Simulation summary

compound, system, functional, remark, smallest-magnitude principal value of the ¹⁴N hyperfine tensor [MHz], ¹⁴N principal hyperfine coupling constant (middle by magnitude) [MHz], ¹⁴N hyperfine A-tensor eigenvalue with the largest absolute value [MHz], core contribution to A_iso(¹⁴N) [MHz]
wurtzite AlN, "Al monovacancy adjacent to Hf incorporated on the Al sublattice (V_Al–Hf_Al), charge +1, spin 3/2, about Cs symmetry, nucleus: N with 2 Al at 1.84 Å and 1 Hf at 1.96 Å, 3.27 Å from the atom with the most spin", HSE06, the ground state is unsure, 3.43, 3.44, 10.4, -2.49
α-GaN, "Ir incorporated on the Ga sublattice (Ir_Ga), charge 0, spin 1, about Cs symmetry, nucleus: N with 3 Ga at 1.91 to 1.96 Å and 1 Ir at 2.04 Å, 2.04 Å from the atom with the most spin, mean of 2 alike", HSE06, -, 3.87, 7.57, 12.4, -3.19